Simulation summary

Within HSE06//r²SCAN+rVV10, HBr-treated amorphous InGaZnO4 (bare before treatment, 0.9 HBr/nm² adsorbed) (1.16 nm² slab cell) (remark: one patch of a glass that a learned potential made) is found to have a shift of the vacuum level from the unmodified surface (against the potential deep in the slab) of -0.12 eV.